Simulation summary

Compound, Theory, Remark, Result
diamond(111) contacted by RhGe, r2SCAN with HSE06 band edges, this method failed its lab check, Schottky barrier Φ_n 4.24 eV; Schottky barrier Φ_p 1.06 eV
Cmcm Y3Ge4(001) on R-3m B6P(01-12), r2SCAN+rVV10 with HSE06 band edges, this method failed a lab check: a barrier's change between two metals on one substrate, Schottky barrier Φ_n 1.38 eV; Schottky barrier Φ_p 1.82 eV
O-terminated diamond(111) contacted by Ti₃Pt, r2SCAN with HSE06 band edges, this method failed its lab check, Schottky barrier Φ_n 3.31 eV; Schottky barrier Φ_p 1.99 eV
rock salt-type SrO(001) with a Cd(0001) overlayer, r2SCAN+rVV10 with HSE06 band edges, -, Schottky barrier Φ_n 2.13 eV
"CoSi on Si(001), with segregated Ti", r2SCAN with HSE06 band edges, this method failed its lab check, Schottky barrier Φ_n 0.47 eV; Schottky barrier Φ_p 0.65 eV
4H-SiC(0001) contacted by TaNi₂Ga, r2SCAN with HSE06 band edges, this method failed its lab check, Schottky barrier Φ_n 0.92 eV; Schottky barrier Φ_p 2.22 eV
matlockite-type LaOBr(001) with an Al(111) overlayer, r2SCAN+rVV10 with HSE06 band edges, -, Schottky barrier Φ_n 1.41 eV
cubic Ti₃AlN(100) on an orthorhombic BaZnOS(010) substrate, r2SCAN+rVV10 with HSE06 band edges, this method failed a lab check: a barrier's change between two metals on one substrate, Schottky barrier Φ_n 0.50 eV; Schottky barrier Φ_p 2.88 eV
1L arsenene on a Cu₃Au(111) electrode, r2SCAN+rVV10 with HSE06 band edges, "this method failed a lab check: a barrier's change between two contacts, against spectra", Schottky barrier Φ_n 0.687 eV; Schottky barrier Φ_p 1.418 eV
cubic YB₁₂(110) on a cubic GeTe(110) substrate, r2SCAN+rVV10 with HSE06 band edges, this method failed a lab check: a barrier's change between two metals on one substrate, Schottky barrier Φ_n 0.58 eV; Schottky barrier Φ_p -0.30 eV
"Si(111) contacted by Er₃Si₅, with Li segregation", r2SCAN with HSE06 band edges, this method failed its lab check; 4f levels left out, Schottky barrier Φ_n 0.54 eV; Schottky barrier Φ_p 0.58 eV
hexagonal Lu(0001) on a tetragonal AgInTe₂(110) substrate, r2SCAN+rVV10 with HSE06 band edges, this method failed a lab check: a barrier's change between two metals on one substrate, Schottky barrier Φ_n -0.08 eV; Schottky barrier Φ_p 0.88 eV
hexagonal Dy(0001) on a triclinic In₄Sn₃O₁₂(011̄) substrate, r2SCAN+rVV10 with HSE06 band edges, this method failed a lab check: a barrier's change between two metals on one substrate; 4f levels left out, Schottky barrier Φ_n -0.52 eV; Schottky barrier Φ_p 3.30 eV
GaN(0001) contacted by SnP₃, r2SCAN with HSE06 band edges, this method failed its lab check, Schottky barrier Φ_n 0.70 eV; Schottky barrier Φ_p 2.45 eV
3C-SiC(001) contacted by MgLa, r2SCAN with HSE06 band edges, this method failed its lab check, Schottky barrier Φ_n 0.55 eV; Schottky barrier Φ_p 1.67 eV
antifluorite-type Li₂O(110) with a Pt(111) overlayer, r2SCAN+rVV10 with HSE06 band edges, -, Schottky barrier Φ_n 4.27 eV